Computed values

* L12 VPt<sub>3</sub>: r2SCAN meta-GGA net magnetic moment μ 0.3 μB/atom; vs measured: saturation moment per atom = 0.0253 μB (Cu3Au type, atomically ordered)